PBEsol gives Si: silicon with 2 Pt and 2 H added, in charge state −2, structure c08f34 an E − E_initial of 0.81 eV.